Computed values

r²SCAN predicts that Ac4Cu3IrO12 [P2/m] (remark: the magnetic order is undecided) has a site magnetic moment (max.) of 0.82 μ_B, a saturation magnetisation μ_0M_s of 0.10 T and a magnitude of the spin polarisation of the Fermi-level density of states of 36 %.
r²SCAN gives Fe5O8 [C2/m] a magnetic moment of 0.2 μB/atom.
HSE gives Ra2BaWO6 [C2/m] a theoretical electronic band gap of 4.0 eV.
r²SCAN gives L12 Ni3Pt [Pm-3m] a site magnetic moment (max.) of 0.90 μ_B, a saturation magnetisation μ_0M_s of 0.70 T, a magnitude of the spin polarisation of the Fermi-level density of states of 76 % and an energy of the lowest non-ferromagnetic order relative to the ferromagnetic state of 82 meV per magnetic atom. As measured, it has a saturation moment per atom of 0.415 μB (Cu3Au type, 0 K, ordered state).
r2SCAN+U predicts that NaCaTiOsO6 [P2_1] has a mean atomic volume of 11 Å3/atom.
r²SCAN predicts that Zr4Cu3 [R-3m] has a magnetic moment of 0.3 μB/atom.
r2SCAN+U+rVV10 gives Na3YMn2O6 [P-1] a theoretical electronic band gap of 2.4 eV.
r²SCAN predicts that Co2F7 [P1] has a theoretical electronic band gap of 0.7 eV.